| crystal | space group | case | functional | average DOS within approximately ±0.4 eV of the Fermi level [states/eV per atom] |
|---|---|---|---|---|
| NiSeS | - | N substituting for S in a sheet, 12.5% N | SCAN+rVV10 | 0.471 |
| Ga9Ir2 | Pc | zinc dopant on a gallium site (site 4 of 9), 1 in 36 | r2SCAN | 0.205 |